{"compound": "Sc2Nb4Si3C3", "space_group": "C2/c", "method": "r2SCAN meta-GGA", "states at the Fermi level per eV per atom of its element (Sc 3d)": 0.35, "states at the Fermi level per eV per atom of its element (Nb 4d)": 0.61, "states at the Fermi level per eV per atom of its element (Si 3p)": 0.20, "states at the Fermi level per eV per atom of its element (C 2p)": 0.079}
{"compound": "tetragonal Y5Te", "space_group": "P4/mmm, tetragonal", "method": "r2SCAN meta-GGA", "field gradient Vzz (Te) [×10²¹ V/m²]": 18.4, "field gradient's asymmetry (Te)": 0.00}
{"compound": "CaAu6Al3", "space_group": "P1", "method": "r2SCAN meta-GGA", "theoretical band gap with spin-orbit coupling [eV]": 0.00}
{"compound": "tetragonal MgPt9Al2", "space_group": "P4/mmm, tetragonal", "method": "r2SCAN meta-GGA", "states at the Fermi level per eV per atom of its element (Pt 5d)": 0.82, "states at the Fermi level per eV per atom of its element (Al 3p)": 0.10}
{"compound": "Ca3Pd2Ge4", "space_group": "C2/m", "method": "r2SCAN meta-GGA", "electrons per atom (filled shells, Pd 4d)": 9.4, "band centre from the Fermi level (filled shells, Pd 4d) [eV]": -3.44, "electrons per atom (filled shells, Ge 4s)": 1.6, "band centre from the Fermi level (filled shells, Ge 4s) [eV]": -8.47, "electrons per atom (filled shells, Ge 4p)": 3.3, "band centre from the Fermi level (filled shells, Ge 4p) [eV]": -2.64}
{"compound": "tetragonal Ca3SnSe4", "space_group": "P4/mmm, tetragonal", "method": "r2SCAN+rVV10", "theoretical least direct gap [eV]": 0.49, "theoretical band gap with spin-orbit coupling [eV]": 0.44}
{"compound": "orthorhombic Sc4BCl6", "space_group": "Pbam, orthorhombic", "method": "r2SCAN meta-GGA", "nearest neighbours (Sc–B) [Å]": 2.33, "nearest neighbours (Sc–Cl) [Å]": 2.57}
{"compound": "tetragonal Cs4MnSbCl12", "space_group": "P4/mmm, tetragonal", "method": "r2SCAN+U+rVV10", "volume [Å³/atom]": 30}
{"compound": "cubic Pd3Te4", "space_group": "Fd-3m, cubic", "method": "r2SCAN+rVV10", "shear modulus [GPa]": 15.9, "Young's modulus [GPa]": 44.9, "Poisson ratio": 0.41, "density [g/cm³]": 7.86, "hydrostatic bulk modulus [GPa]": 86.0, "universal anisotropy index": 0.05}
{"compound": "orthorhombic LaSnGe", "space_group": "Cmcm, orthorhombic", "method": "r2SCAN meta-GGA", "remark": "metallic, and in good metals electrons carry most of the heat", "bulk over shear modulus": 1.74, "longitudinal sound speed [km/s]": 4.12, "transverse sound speed [km/s]": 2.35, "mean sound speed [km/s]": 2.61, "Debye temperature [K]": 257, "minimum lattice thermal conductivity [W/(m K)]": 0.54}
{"compound": "tetragonal LaRhGa2Al4", "space_group": "P4/mmm, tetragonal", "method": "r2SCAN meta-GGA", "permittivity at 633 nm (ε1)": -1.3, "permittivity at 633 nm (ε2)": 19}
{"compound": "tetragonal DyNi4As2", "space_group": "P42/mnm, tetragonal", "method": "r2SCAN meta-GGA", "volume [Å³/atom]": 14}